DFT results

Crystal	Symmetry	Method	Volume per atom [Å³ per atom]
Ba2SnTiO6	Pmm2	PBEsol	13.4